Simulation summary

NiTi2S4 (space group C2/m)
functional: r²SCAN
percent change in lattice parameter a per 1% change in volume: 0.38
percent change in lattice parameter b per 1% change in volume: 0.31
percent expansion of the c axis for 1% volume expansion: 0.35

Sr2GaTaO6 (space group I4/m)
functional: r²SCAN
percent change in lattice parameter a per 1% change in volume: 0.36
percent expansion of the c axis for 1% volume expansion: 0.29

WMoO6 (space group R3m)
functional: r²SCAN
percent change in lattice parameter a per 1% change in volume: 0.32
percent expansion of the c axis for 1% volume expansion: 0.37

lanthanum gallium oxide (LaGaO3) (space group I4/mcm)
functional: r²SCAN
percent change in lattice parameter a per 1% change in volume: 0.37
percent expansion of the c axis for 1% volume expansion: 0.26

CeSc3(BO3)4 (space group R32)
functional: r2SCAN+U
percent change in lattice parameter a per 1% change in volume: 0.20
percent expansion of the c axis for 1% volume expansion: 0.61

La2Ta2O7F2 (space group C2/m)
functional: r²SCAN
percent change in lattice parameter a per 1% change in volume: 0.52
percent change in lattice parameter b per 1% change in volume: 0.19
percent expansion of the c axis for 1% volume expansion: 0.03

BaYFe2O5 (space group P4/mmm)
functional: r2SCAN+U
percent change in lattice parameter a per 1% change in volume: 0.23
percent expansion of the c axis for 1% volume expansion: 0.54

3R-niobium(IV) selenide
functional: r2SCAN+rVV10
percent change in lattice parameter a per 1% change in volume: 0.14
percent expansion of the c axis for 1% volume expansion: 0.72